Calculated properties

| Compound | Symmetry | Theory | Result |
|---|---|---|---|
| C$_{9}$H$_{10}$F$_{6}$O$_{5}$ | P2$_{1}$ | r2SCAN+rVV10 | 2p-projected electron count per C site in the occupied bands 2.3; DOS-weighted average of E − E$_{VBM}$ over occupied C 2p states -5.35 eV; 1s-projected electron count per H site in the occupied bands 0.7; DOS-weighted average of E − E$_{VBM}$ over occupied H 1s states -5.07 eV; 2p-projected electron count per O site in the occupied bands 4.6; DOS-weighted average of E − E$_{VBM}$ over occupied O 2p states -3.60 eV |
| GeO$_{2}$ | Pna2$_{1}$ | r2SCAN + SOC | hole-band spin splitting 0.00 meV; SOC-induced conduction-band spin splitting 0.00 meV |
| AlScY$_{2}$S$_{6}$ | R3 | r²SCAN | C$_{15}$ -4.8 GPa |
| MoVP | Pnma | r²SCAN | interband contribution to ε$_{2}$ at 3 eV 18; interband contribution to ε$_{2}$ at 5 eV 8.3 |
| Ca2NiZn3Ga4 | P-4m2 | r²SCAN | electronic DOS at the Fermi energy 0.41 per eV per atom |
| Zn$_{4}$AgPt$_{3}$Ca$_{2}$ | P$\bar{4}$m2 | r²SCAN | electronic DOS at the Fermi energy 0.34 per eV per atom |
| ScLiTeS$_{4}$ | Imma | r²SCAN | mean Li Bader volume 3.9 Å^3; mean Sc Bader volume 10.1 Å^3; mean Te Bader volume 19.4 Å^3; mean S Bader volume 30.9 Å^3 |
| Ni$_{7}$CoFe$_{4}$ | P$\bar{1}$ | r²SCAN | electronic DOS at the Fermi energy 0.61 per eV per atom |